Computed values

[harmonic transition-state theory on r2SCAN+rVV10//rev-vdW-DF2] Al(CH3)F* → Al(CH3)* + F* on Al/Ir-terminated IrAl(110) (remark: the same calculation in rev-vdW-DF2 missed its lab check on barriers): log10 kf(200 °C) in s⁻¹ = 2.5, log10 kf(300 °C) in s⁻¹ = 4.4, log10 kf(400 °C) in s⁻¹ = 5.7, log10(k_rev/s⁻¹) at 300 °C, per site at unit coverages = 11.3
[harmonic transition-state theory on optB88-vdW//rev-vdW-DF2] hydrogen abstraction from HCOOH* by hfac* yielding HCOO* and Hhfac* on the (111) face of iridium, Hhfac: hexafluoroacetylacetone (enol), hfac: hexafluoroacetylacetonate (remark: the same calculation in rev-vdW-DF2 missed its lab check on barriers; a lower minimum lies just before the saddle): log10 k_fwd (s⁻¹ per site, unit coverages) at 200 °C = 13.0, log10 k_fwd (s⁻¹ per site, unit coverages) at 300 °C = 13.1, log10 k_fwd (s⁻¹ per site, unit coverages) at 400 °C = 13.1
[harmonic transition-state theory on optB88-vdW//rev-vdW-DF2] reaction Mo((CH3)3CN)2(N(CH3)2)2* → Mo((CH3)3CN)2(CH3NCH2)(N(CH3)2)* + H* on Mo(110) (remark: the same calculation in rev-vdW-DF2 missed its lab check on barriers): log10 kf(200 °C) in s⁻¹ = 9.2, log10 kf(300 °C) in s⁻¹ = 9.8, log10 kf(400 °C) in s⁻¹ = 10.3, log10(k_rev/s⁻¹) at 300 °C, per site at unit coverages = 0.4, log10 of the fraction of gas-phase collisions with the surface that lead to reaction at 300 °C = 0.0
[harmonic transition-state theory on rev-vdW-DF2] the reaction CCHO* + O* → CCO* + OH* on Ru(10-11) (remark: this method missed its lab check on barriers): log10 k_fwd (s⁻¹ per site, unit coverages) at 200 °C = -2.0, log10 k_fwd (s⁻¹ per site, unit coverages) at 300 °C = 0.9, log10 k_fwd (s⁻¹ per site, unit coverages) at 400 °C = 2.9, log10(k_rev/s⁻¹) at 300 °C, per site at unit coverages = 1.8
[harmonic transition-state theory on r2SCAN+rVV10//rev-vdW-DF2] reaction Ni(CH2CHCH2)(Cp)* → Ni(CH2CHCH)(Cp)* + H* on Ni/Si-terminated NiSi(111) (remark: the same calculation in rev-vdW-DF2 missed its lab check on barriers): log10 kf(200 °C) in s⁻¹ = 1.2, log10 kf(300 °C) in s⁻¹ = 3.3, log10 kf(400 °C) in s⁻¹ = 4.8, log10(k_rev/s⁻¹) at 300 °C, per site at unit coverages = -13.6, log10 of the fraction of gas-phase collisions with the surface that lead to reaction at 300 °C = 0.0
[harmonic transition-state theory on r2SCAN+rVV10//rev-vdW-DF2] RhHCl2* → RhCl2* + H* on Al/Rh-terminated RhAl(110) (remark: the same calculation in rev-vdW-DF2 missed its lab check on barriers): log10 kf(200 °C) in s⁻¹ = 10.7, log10 kf(300 °C) in s⁻¹ = 11.1, log10 kf(400 °C) in s⁻¹ = 11.4, log10(k_rev/s⁻¹) at 300 °C, per site at unit coverages = 8.4
[harmonic transition-state theory on rev-vdW-DF2] step NH3* + Cl* → NH2* + HCl* on the Si-terminated (112) facet of the tetragonal phase of MoSi2 (remark: this method missed its lab check on barriers; a lower minimum lies just before the saddle): log10 k_fwd (s⁻¹ per site, unit coverages) at 200 °C = 2.8, log10 k_fwd (s⁻¹ per site, unit coverages) at 300 °C = 4.8, log10 k_fwd (s⁻¹ per site, unit coverages) at 400 °C = 6.2
[harmonic transition-state theory on RPBE//rev-vdW-DF2] Co/Si-terminated CoSi2(110): SiH3OC(CH3)(CHC(CH3)(O))* -> acac* + SiH3*, acac: acetylacetonate (remark: a lower, chelated state may have been missed; it probably has a faster way to split): log10 kf(200 °C) in s⁻¹ = 0.9, log10 kf(300 °C) in s⁻¹ = 2.9, log10 kf(400 °C) in s⁻¹ = 4.3
[harmonic transition-state theory on rev-vdW-DF2] CH2C(O)CHC(CH2)O + O → CH2C(O)CHC(CH)O + OH reaction with all species adsorbed on Rh(211) (remark: this method missed its lab check on barriers): log10 k_fwd (s⁻¹ per site, unit coverages) at 200 °C = -0.9, log10 k_fwd (s⁻¹ per site, unit coverages) at 300 °C = 1.4, log10 k_fwd (s⁻¹ per site, unit coverages) at 400 °C = 3.1, log10(k_rev/s⁻¹) at 300 °C, per site at unit coverages = -0.4
[harmonic transition-state theory on optB88-vdW//rev-vdW-DF2] step Ti(CH3)Cl3* + H* → TiCl3* + CH4* on the Al-terminated γ-TiAl(110) surface (remark: the same calculation in rev-vdW-DF2 missed its lab check on barriers; a much lower path may exist): log10 k_fwd (s⁻¹ per site, unit coverages) at 200 °C = -1.9, log10 k_fwd (s⁻¹ per site, unit coverages) at 300 °C = 0.9, log10 k_fwd (s⁻¹ per site, unit coverages) at 400 °C = 2.8, log10(k_rev/s⁻¹) at 300 °C, per site at unit coverages = 0.3
[harmonic transition-state theory on rev-vdW-DF2] O-transfer step from adsorbed NC(O)O to the Cu(111) surface, NC(O)O* → NCO* + O* (remark: this method missed its lab check on barriers): log10 kf(200 °C) in s⁻¹ = 10.4, log10 kf(300 °C) in s⁻¹ = 10.9, log10 kf(400 °C) in s⁻¹ = 11.2, log10(k_rev/s⁻¹) at 300 °C, per site at unit coverages = 2.9
[harmonic transition-state theory on rev-vdW-DF2] *Ni(CH2CHCH2) → *Ni(CH2CCH2) + *H on NiSi2(111) (Si-terminated) (remark: this method missed its lab check on barriers; the barrier may be too low, as DFT didn't follow the whole path): log10 kf(200 °C) in s⁻¹ = -3.0, log10 kf(300 °C) in s⁻¹ = -0.1, log10 kf(400 °C) in s⁻¹ = 2.0, log10(k_rev/s⁻¹) at 300 °C, per site at unit coverages = 6.1
[harmonic transition-state theory on RPBE//rev-vdW-DF2] the reaction Co(CH3N(CH2)CH2CH2N(CH3)CH3)* → Co* + CH3N(CH2)CH2CH2N(CH3)CH3* on Al/Co-terminated CoAl(110) (remark: the program warned about an electronic state; DFT didn't follow the whole path; the saddle is mainly another motion than the bond's breaking): log10 kf(200 °C) in s⁻¹ = -0.1, log10 kf(300 °C) in s⁻¹ = 2.3, log10 kf(400 °C) in s⁻¹ = 4.0
[harmonic transition-state theory on rev-vdW-DF2] Cl loss from adsorbed MoO2Cl to give MoO2* and Cl* on β-Mo2N(001) with Mo/N termination (remark: this method missed its lab check on barriers): log10 kf(200 °C) in s⁻¹ = 7.7, log10 kf(300 °C) in s⁻¹ = 8.6, log10 kf(400 °C) in s⁻¹ = 9.3, log10(k_rev/s⁻¹) at 300 °C, per site at unit coverages = 5.0
[harmonic transition-state theory on optB88-vdW//rev-vdW-DF2] H-transfer step from adsorbed N(CH3)3 to the W(110) surface, N(CH3)3* → CH3N(CH2)CH3* + H* (remark: the same calculation in rev-vdW-DF2 missed its lab check on barriers): log10 kf(200 °C) in s⁻¹ = 7.0, log10 kf(300 °C) in s⁻¹ = 8.0, log10 kf(400 °C) in s⁻¹ = 8.6, log10(k_rev/s⁻¹) at 300 °C, per site at unit coverages = 0.9, log10 of the fraction of gas-phase collisions with the surface that lead to reaction at 300 °C = 0.0
[harmonic transition-state theory on r2SCAN+rVV10//rev-vdW-DF2] decomposition of adsorbed Ti(CH3)(NH2)Cl3 to adsorbed Ti(NH2)Cl3 and adsorbed CH3 on N/Ti-terminated TiN(100) (remark: the same calculation in rev-vdW-DF2 missed its lab check on barriers): log10 kf(200 °C) in s⁻¹ = -0.2, log10 kf(300 °C) in s⁻¹ = 1.9, log10 kf(400 °C) in s⁻¹ = 3.4, log10(k_rev/s⁻¹) at 300 °C, per site at unit coverages = -2.6